Calculations on hexagonal scandium phosphate (P6$_{3}$mc) with DFT (r2SCAN) yield a mean phonon frequency ⟨ω⟩ for Sc atoms of 329 cm⁻¹, a mean phonon frequency ⟨ω⟩ for P atoms of 657 cm⁻¹ and a mean phonon frequency ⟨ω⟩ for O atoms of 471 cm⁻¹.
Calculations on hexagonal Dy-Ag-Sn compound DyAgSn (P6$_{3}$mc) with DFT (r2SCAN) yield a mean phonon frequency ⟨ω⟩ for Dy atoms of 96 cm⁻¹, a mean phonon frequency ⟨ω⟩ for Ag atoms of 104 cm⁻¹ and a mean phonon frequency ⟨ω⟩ for Sn atoms of 125 cm⁻¹.